DFT results

Compound	Case	Theory	Remark	Result
monoclinic Al2O3(100) grown on WSe2(0001)	-	r2SCAN+rVV10	-	work of separation W_sep 0.38 J/m2; d_min (film–substrate) 3.18 Å; dipole-induced potential shift at the interface 0.12 eV
interfacial Ti occupying the Ni site in the NiSi0.5Ge0.5(10-1)/Si0.5Ge0.5(111) junction	0.94×10¹⁴ atoms/cm²	r²SCAN	an idealized interface; this method failed its lab check	interface segregation energy with respect to a bulk-like site in NiSi0.5Ge0.5 -1.28 eV; change in n-type Schottky barrier height (doped − undoped) 0.10 eV
Ir(001) on top of SrMoO4(112) (scheelite type)	-	r2SCAN+rVV10 with HSE06 band edges	-	n-SBH 1.64 eV
Cu(Nb) alloy at 500 K	-	r²SCAN	-	ΔG_seg (bulk → GB) -0.722 eV; strongest segregation energy -0.826 eV; volume misfit of the solute atom 8.153 Å3
Fm-3m BaF2(111) on graphene	-	r2SCAN+rVV10	this method missed its lab check	total (electronic + ionic) out-of-plane dielectric constant of the film 7.40
interface between largely disordered AlCd and ZrO2, with 7 interfacial O atoms per nm²	-	r²SCAN	a learned potential made the glass; this method failed its lab check	effective metal work function 3.817 eV
BaAu2P4(011) grown on La2Pd2O5(100)	-	r2SCAN+rVV10	-	work of separation W_sep 1.32 J/m2; d_min (film–substrate) 1.61 Å; dipole-induced potential shift at the interface 1.63 eV
AlGaN2(000-1) contacted by RhAs	-	r2SCAN with HSE06 band edges	this method failed its lab check	n-SBH 1.82 eV; p-SBH 2.36 eV
P63/mmc Dy(10-10) on P-3m1 La2O3(01-11)	-	r2SCAN+rVV10	this method failed a lab check: work of separation	work of separation W_sep 1.40 J/m2
rhombohedral CuAlO2(01-12) grown on hexagonal BN(0001)	-	r2SCAN+rVV10	-	work of separation W_sep 0.41 J/m2; d_min (film–substrate) 2.89 Å; dipole-induced potential shift at the interface 0.34 eV
Cmcm CaAg(010) on I-42d CuAlS2(110)	-	r2SCAN+rVV10	this method failed a lab check: work of separation	work of separation W_sep 1.19 J/m2
vertical MoSeS/HfSe2 heterostructure of monolayers	-	r2SCAN+rVV10	-	interlayer binding energy 15.58 meV/Å^2; interlayer separation 3.414 Å; interface dipole (ID) 0.013 eV
TaSn2 on Ge(111)	-	r²SCAN	-	energy per unit interface area 0.86 J/m2
Re(0001) on top of Ga2O3(010) (β-gallia structure)	-	r2SCAN+rVV10 with HSE06 band edges	-	n-SBH 1.12 eV
LiGa(111) grown on Cu2ZnGeS4(001)	-	r2SCAN+rVV10	this method failed a lab check: work of separation	work of separation W_sep 1.07 J/m2
PtTe(0001) grown on AlNbO4(001)	-	r2SCAN+rVV10	this method failed a lab check: work of separation	work of separation W_sep 0.33 J/m2